Computed values

Calculations on Nb on Hf's site next to Y on Hf's site in monoclinic HfO2 in P21/c (charge +1, spin 1/2, about C1 symmetry, nucleus: Hf with 7 O at 2.03 to 2.29 Å, 2.14 Å from the atom with the most spin) with PBEsol on HSE06 geometries (remark: the isotropic part lacks core polarization) yield an A_iso(¹⁷⁷Hf) of -12.3 MHz and a ¹⁷⁷Hf anisotropic hyperfine parameter b (A∥ = a + 2b) of -0.41 MHz.